Computed values

| crystal | symmetry | functional | result |
|---|---|---|---|
| MnNi2Au | I4/mmm | DFT-r2SCAN | density of states at the Fermi level with spin-orbit coupling 0.61 per eV per atom |
| Ta₃NbC | C2/m | DFT-r2SCAN | density of states at the Fermi level with spin-orbit coupling 0.61 per eV per atom; atomisation energy per atom including spin-orbit effects 7.64 eV per atom |
| La₆FeCoSn₂ | I4mm | DFT-r2SCAN | density of states at the Fermi level with spin-orbit coupling 0.59 per eV per atom |
| ZrPtAl₂ | Cmcm | DFT-r2SCAN | density of states at the Fermi level with spin-orbit coupling 0.32 per eV per atom; atomisation energy per atom including spin-orbit effects 5.46 eV per atom |
| Hf₂RhGa₃ | Cm | DFT-r2SCAN | density of states at the Fermi level with spin-orbit coupling 0.46 per eV per atom |
| In₂SnTe₂ | C2/m | r2SCAN+rVV10 | density of states at the Fermi level with spin-orbit coupling 0.019 per eV per atom |
| Pd3Te4 | R-3m | r2SCAN+rVV10 | density of states at the Fermi level with spin-orbit coupling 0.40 per eV per atom |
| TlCu₂PdBr₈ | P2/m | r2SCAN+rVV10 | density of states at the Fermi level with spin-orbit coupling 0.19 per eV per atom |